First-principles data

MgSc$_2$Br$_6$ (C2/m) by HSE06+D3(BJ) (remark: doubtful: it includes the strain energy of another functional's geometry) → formation energy per atom -1.86 eV atom⁻¹
Nb$_5$In (P4/mmm) by PET-OMat-S (machine-learned potential) → formation energy per atom 0.02 eV atom⁻¹
Zn6SnO8 (Fm-3m) by AM05 → formation energy per atom -1.41 eV atom⁻¹
TiTa$_2$NbO$_8$ (Pmm2) by optB88-vdW (remark: doubtful: it relaxed to a cell whose proportions differ from the given one's by over 8%) → formation energy per atom -2.86 eV atom⁻¹
Sc2SbS (Pnma) by PET-MAD-S 1.6 (machine-learned potential) → formation energy per atom -1.64 eV atom⁻¹
Mg6Sc6ZrTi2 (Fmmm) by mBEEF (remark: doubtful: it includes the strain energy of another functional's geometry) → formation energy per atom -0.01 eV atom⁻¹
LaPdAuGe$_2$ (P4/nmm) by r²SCAN+SOC → formation energy per atom -0.80 eV atom⁻¹
Fe$_3$Co$_3$Ni$_4$ (P3m1) by DFT-HSE06 → formation energy per atom -0.02 eV atom⁻¹